{"compound": "monoclinic HfO2", "space_group": "P21/c", "system": "Si on Hf's site next to W on Hf's site, charge -1, spin 1/2, about C1 symmetry, nucleus: Hf with 7 O at 2.05 to 2.26 Å, 3.37 Å from the atom with the most spin", "method": "r2SCAN on HSE06 geometries", "remark": "hardly checked against measurements for such a metal; may be spin-contaminated; the isotropic part lacks core polarization", "isotropic ¹⁷⁷Hf hyperfine coupling a [MHz]": 26.7, "axial ¹⁷⁷Hf hyperfine coupling b (A∥ = a + 2b) [MHz]": -0.67}